Calculations on a single Zn adatom on TiN(111) with 1 ML of F occupying the sites of the next N layer with transition-state theory on RPBE (remark: the same calculation in r2SCAN+rVV10 missed its lab check on barriers; a barrier under about 0.01 eV isn't resolved; an idealized termination; the prefactor is assumed, and may be tenfold off; only a scale, as the barrier is under 3 kT) yield a site-to-site jump frequency per path along the easiest direction at 25 °C of 4.6e+12 s⁻¹, a site-to-site jump frequency per path along the easiest direction at 100 °C of 6.1e+12 s⁻¹, a site-to-site jump frequency per path along the easiest direction at 250 °C of 9.1e+12 s⁻¹ and a site-to-site jump frequency per path along the easiest direction at 400 °C of 1.2e+13 s⁻¹.